First-principles data

When NbMoO₂(PO₄)₂ [#75] is calculated with r²SCAN, the E_form is -2.5 eV/atom.
We ran r²SCAN on Zr₂Pt₂GaAs [#122] and found that its density is 10.08 g/cc, its decomposition energy (negative if stable) is 36 meV/atom and its atomisation energy per atom is 5.88 eV/atom.
When CaLu₂O₄ [#62] is calculated with r²SCAN, the calculated energy gap is 4.0 eV.
We ran HSE06+D3 on aluminium sulfide [#9] and found that its magnetic moment is 0.0 μB per atom.